RPBE on r2SCAN+rVV10 geometries run on shorted metal-ferroelectric-metal structure of Pca2_1 Hf0.5Zr0.5O2(111) with Ru(0001) as top and bottom electrodes, 6 cation planes thick, ordered alloy, hcp Ru strained to fit the film, abrupt single-domain model, polarization counted from cubic fluorite, with Si in place of all the outermost cations at its top interface, polarized away from the top interface (remark: the same calculation in HSE06 missed its lab check; the film became distorted at an interface) finished: electron barrier (interface that the polarization points away from) = 1.49 eV, electron barrier (interface that the polarization points toward) = 1.76 eV, hole barrier (interface that the polarization points away from) = 2.55 eV, hole barrier (interface that the polarization points toward) = 2.29 eV
r2SCAN+rVV10//rev-vdW-DF2 run on SiH3Cl* → SiH3* + Cl* on the Si-terminated Mo5Si3(110) surface (remark: the same calculation in rev-vdW-DF2 missed its lab check; a lower path, on which other bonds change too, may exist; it probably has a faster way to split) finished: activation barrier from the adsorbed reactant = 1.14 eV, energy of the transition state relative to the gas-phase reactant = -0.30 eV
r2SCAN+rVV10 run on single Co adatom on one pseudomorphic layer of W grown on Mo(110) (remark: this method missed its lab check on metal adatoms; functionals disagree on its spin; the added element's arrangement is assumed) finished: adsorption energy from the free atom (negative if bound) = -4.606 eV
HSE06 on r2SCAN geometries run on amorphous phase of In-Ga-Zn-O with 1:3:2 cation stoichiometry, H atom (neighbours Ga at 1.57 Å (which has 3 O); nearest O at 2.48 and 2.65 Å) at an O vacancy holding one H (charge -1; as H on metal; the missing O was bonded to 1 In and 3 Ga; nearest metals Ga at 1.8 Å, Ga at 2.2 Å, In at 2.2 Å, Ga at 2.4 Å and Ga at 3.0 Å) (remark: such values missed their lab check, which had only other elements; a learned potential made the glass; metals trap two of the electrons, and in HSE06 such forms are almost never as stable as charge +1; includes a lasting rearrangement of the glass) finished: quadrupole coupling C_Q of ²H = 0.075 MHz, field-gradient asymmetry η = 0.06